compound  symmetry  case  method  remark  calculated electronic band gap [eV]  experiment
trigonal Zn2In2O5  P-3m1  lattice fixed to that of Sc2Zn2O5  rev-vdW-DF2  -  1.07  Zn2In2O5 (phase not stated): band gap 2.9 eV (3.6e+20 carriers per cm³)
trigonal PtSn2TaS8  P3m1  lattice fixed to that of TaSn2PtSe8  BEEF-vdW  -  0.00  -
C8H10  Pbca  -1.5% biaxial strain in the (100) plane  SG4  -  5.64  -
trigonal Zn2Ag2Ca3P4  P-3m1  -  HSEsol  -  0.00  -
trigonal AlNiCo  P3m1  -  DFT-HSE06  doubtful: the cell isn't fully relaxed  0.00  -
tetragonal barium iron molybdate  P4/mmm  -  DFT-r2SCAN  doubtful  0.00  -
KBiSSe  R3m  R3m order with 50% unlike pairs  DFT-HSE06  -  1.89  -
hexagonal SnNiAu  P-62m  (11-20) plane strained biaxially by -0.8%  DFT-HSE06  -  0.00  -